Calculated properties

When Y2CuAl (space group Amm2) is calculated with r2SCAN meta-GGA, the theoretical bandgap is 0.00 eV.
We ran r2SCAN+rVV10 on MgIn10Se10S6 (space group C2/m) and found that its density ρ is 5.31 g/cm³ and its cohesive energy is 3.47 eV per atom.
We ran r2SCAN meta-GGA on NbMo3Co4Si4 (space group Pm) and found that its bulk elastic modulus is 245 GPa.
We ran the study of adsorption in HSE06+D4 (starting from r2SCAN's structures) on a (001)-oriented surface of monoclinic Co5 Ni10 Os1 Te32 (space group C2/m) and found that its energy of adsorption of hydrogen from D4-corrected HSE06 is -0.38 eV, its energy of adsorption of sulfur from D4-corrected HSE06 is 0.21 eV and its ΔE_H* − ΔE_S* at the HSE06-D4 level is -0.59 eV.
We ran r2SCANh on Ag23SbBAs7S32 (space group Cm) and found that its density ρ is 4.77 g/cm³ and its energy above the lowest-energy combination of other phases is 21 meV per atom.
When triclinic Cu2 F2 K1 Li1 O10 Si4 (space group P-1) is calculated with r2SCAN+U (remark: the magnetic order is undecided), the magnetic moment per atom is 0.00 μ_B/atom.
We ran DFT (PBEsol) on hexagonal Ga3 La1 Pd2 (space group P6/mmm) and found that its shear elastic modulus is 52 GPa and its Young modulus is 136 GPa.
We ran r2SCAN meta-GGA on orthorhombic Mg1 N5 Ti4 (space group Immm) and found that its bulk elastic modulus is 268 GPa.
We ran r2SCAN, without spin-orbit coupling, over all directions on 9R-silicon carbide and found that its electron band mass is 0.37 m_e. As measured, SiC (α, wurtzite, P63mc) has an electron mass of 0.6 m_e.
When Cs2BaIn4B4N4 (space group P-6m2) is calculated with r2SCAN+rVV10, the shear elastic modulus is 24 GPa and the Young modulus is 60 GPa.
We ran r2SCAN+rVV10 on orthorhombic Cs1 Cu2 O4 Rb1 Ti1 (space group Ima2) and found that its bulk elastic modulus is 25 GPa.
When Cu6BC5N2 (space group P3m1) is calculated with r2SCAN+rVV10, the bulk elastic modulus is 143 GPa.
We ran HSE06+D3 on monoclinic ordered W0.5Mo0.5Se2 (space group Pm) and found that its formation energy per atom is -0.70 eV per atom.
When monoclinic As1 Mg2 P3 Si2 (space group C2) is calculated with G0W0 with spin-orbit coupling, the theoretical bandgap is 2.27 eV.
When triclinic O17 Pb12 (space group P-1) is calculated with r2SCAN meta-GGA, the shear elastic modulus is 30 GPa and the Young modulus is 77 GPa.
We ran r2SCAN meta-GGA on orthorhombic Bi6 Pd1 Rh1 (space group Pmmn) and found that its atomic volume is 29.4 Å³ per atom.
When monoclinic Na3TaF8 (sodium octafluorotantalate) (space group C2/c) is calculated with r2SCAN meta-GGA, the density ρ is 4.60 g/cm³, the energy above the lowest-energy combination of other phases is -43 meV per atom and the cohesive energy is 4.85 eV per atom.
When monoclinic C7 Sc2 Ti6 (space group C2/m) is calculated with r2SCAN meta-GGA, the shear elastic modulus is 143 GPa and the Young modulus is 345 GPa.
We ran DFT (PBEsol) on Hf2Co (space group Fd-3m) (compare: mixture) and found that its volume calculated with the PBEsol functional is 17.43 Å³ per atom and its energy of formation ΔE_f (GGA-PBEsol) is -0.285 eV per atom.
We ran r2SCAN meta-GGA on a (210)-oriented surface of tetragonal Hf9 Mg6 N16 (space group P-42m) and found that its E_surf is 1.83 J/m2.
We ran band alignment (HSE06, as a correction to r2SCAN+rVV10) on the (100) surface of Li2SiTeSe2 (space group Cmc21) (against: water) and found that its height of the HSE06 conduction band edge above the water reduction level at pH 7 is 0.96 eV, its VBM offset below the O₂/H₂O redox level at pH 7 (HSE06) is 0.65 eV and its lesser of the H₂ and O₂ evolution margins in neutral water at the lowest-energy facet with the HSE06 hybrid functional is 0.65 eV.
When orthorhombic samarium aluminate is calculated with HSE06 hybrid DFT, the density ρ is 7.18 g/cm³ and the energy above the lowest-energy combination of other phases is -21 meV per atom. Experimentally, it has a density of 7.161 g/cm³ (perovskite, from unit-cell volume).
When the (30-32) surface of Ni6GeSi2 (space group P-62m) (no spin) is calculated with r2SCAN meta-GGA, the E_surf is 1.84 J/m2.
We ran r2SCAN meta-GGA on NaCoTiO4 (space group P21/m) and found that its bulk elastic modulus is 91 GPa.
When a (11-20)-oriented surface of trigonal Mg1 Pb2 Rh2 (space group P-3m1) is calculated with learned potential, on a structure that it relaxed and DFT didn't, the adsorption energy of CO predicted by a machine-learned interatomic potential on its own optimized structure, with no DFT optimization is -1.47 eV.
When monoclinic Nb1 O5 Sb1 (space group P21/c) is calculated with DFT (PBEsol), the magnetic moment per atom is 0.00 μ_B/atom.
When V_O× in tetragonal Fe2 Mg1 O14 Sr6 W1 (space group P4/n) is calculated with r2SCAN meta-GGA, the change in total cell magnetization due to one vacancy is 2.08 Bohr magnetons.
We ran r2SCAN meta-GGA on rhombohedral Ca1 F6 Hg1 K2 (space group R3) and found that its density ρ is 3.94 g/cm³, its energy above the lowest-energy combination of other phases is 46 meV per atom and its cohesive energy is 3.87 eV per atom.
When a (001)-oriented surface of monoclinic Ir1 S1 Si1 (space group P21/c) is calculated with r2SCAN+rVV10, the E_surf is 1.38 J/m2.
We ran r2SCAN meta-GGA on rhombohedral Dy7 F3 O9 (space group R3) and found that its density ρ is 8.27 g/cm³ and its energy above the lowest-energy combination of other phases is 42 meV per atom.
When orthorhombic Be2 Co1 (space group Cmmm) is calculated with r2SCAN meta-GGA, the bulk elastic modulus is 154 GPa.
When orthorhombic Ho2 Ru2 Sc1 Si3 (space group Cmcm) is calculated with r2SCAN meta-GGA (remark: 4f moments left out), the magnetic moment per atom is 0.00 μ_B/atom.